When BAs (boron arsenide) in No. 216 ([100] tensile test at a constant confining pressure of 4 GPa, other stresses relaxed, stress and strain measured from the hydrostatically compressed state) is calculated with r²SCAN, the separation of the boron–arsenic neighbours most extended by the load at 0% applied tensile strain is 2.054 Å, the separation of the boron–arsenic neighbours most extended by the load at 1% applied tensile strain is 2.058 Å, the separation of the boron–arsenic neighbours most extended by the load at 2.5% applied tensile strain is 2.065 Å, the separation of the boron–arsenic neighbours most extended by the load at 5% applied tensile strain is 2.077 Å, the separation of the boron–arsenic neighbours most extended by the load at 7.5% applied tensile strain is 2.091 Å and the separation of the boron–arsenic neighbours most extended by the load at 10% applied tensile strain is 2.106 Å.